Computed values

Crystal; Symmetry; Case; Theory; Electronic density of states near the Fermi level (within about 0.2 eV) [states/eV per atom]
hexagonal PtPdGe; P6_3mc, hexagonal; (10-10) facet, slab thickness = 14.2 Å; DFT (PBEsol); 0.410
monoclinic PtZr2Ge2; C2/m, monoclinic; -; SOGGA; 0.472